HfGeSiN4 (I212121), neutral Ge vacancy, 28-atom cell; rSCAN (remark: doubtful: the cell, or its vacuum, may be too small for this result); net spin magnetic moment per cell 2 Bohr magnetons; maximum site-projected spin moment 0.502 Bohr magnetons
K4CdCl6 (R-3c), Li(i) (q = 0), 44-atom cell; hybrid DFT (HSE06) (remark: doubtful); net spin magnetic moment per cell 1 Bohr magnetons; maximum site-projected spin moment 0.139 Bohr magnetons